First-principles data

According to PBE, fluorite titanium dioxide (remark: doubtful) has a lowest optical phonon at the zone centre (negative if imaginary) of -63.62 cm⁻¹.
At the PBEsol level, ordered W$_{0.75}$Mo$_{0.25}$O$_{3}$ (Pmm2) (ε$_{biax}$ = -1.6% in the (001) plane) shows a lowest optical phonon at the zone centre (negative if imaginary) of -170.3 cm⁻¹.
According to PET-OMAD-S (machine-learned potential), InGa$_{2}$SbAs$_{2}$ (P3m1) has a lowest optical phonon at the zone centre (negative if imaginary) of 40.70 cm⁻¹.
According to PBEsol+D3(BJ), NaLiSiH$_{6}$ (F$\bar{4}$3m) (uniaxial [111] strain of -0.5%) has a lowest optical phonon at the zone centre (negative if imaginary) of -205.3 cm⁻¹.